r²SCAN+rVV10 predicts that monoclinic VSe$_4$ (C2/c, monoclinic) has a net spin moment of 0.0 Bohr magnetons per atom.
r²SCAN+rVV10 gives tetragonal NaAg$_2$Sb (I$\bar{4}$2d, tetragonal) a net spin moment of 0.0 Bohr magnetons per atom.